Sr2MgPd4Sb3 (space group P-4m2) | r²SCAN | a: 4.591 Å | c-axis lattice parameter: 10.83 Å
LuBiO3 (space group Cc) | GGA-PBEsol | a: 10.16 Å | b: 6.026 Å | c-axis lattice parameter: 10.40 Å
CsGeBiBr₆ (space group P312) | GGA-PBEsol | a: 7.252 Å | c-axis lattice parameter: 8.041 Å
Li₄NbFe₃O₁₂ (space group P2) | r²SCAN (remark: not the ground state) | a: 4.817 Å | b: 8.114 Å | c-axis lattice parameter: 4.861 Å
Ga4S3Te3 (space group Cm) | r²SCAN+D3(BJ) | a: 19.99 Å | b: 3.650 Å | c-axis lattice parameter: 7.023 Å | mass density: 4.983 g/cc | average distance from each atom to its closest neighbor: 2.449 Å | interaxial angle β in the conventional cell: 99.66 degrees
Ti₅Se₄ (space group I4/m), Te substitutional on Se, on 1 of 12 sublattice sites | r²SCAN | a: 9.729 Å | c-axis lattice parameter: 3.516 Å | average distance from the dopant site to its 6 nearest neighbors: 2.764 Å | change in average atomic volume: 1.553 %
KBaCoH₆ (space group F4̄3m) | GGA-PBEsol | a: 7.734 Å
Th₂NBiO (space group I4̄m2), S substitutional on N, on 1 of 5 sublattice sites | r²SCAN | a: 4.131 Å | c-axis lattice parameter: 13.10 Å | average distance from the dopant site to its 4 nearest neighbors: 2.688 Å | change in average atomic volume: 2.883 %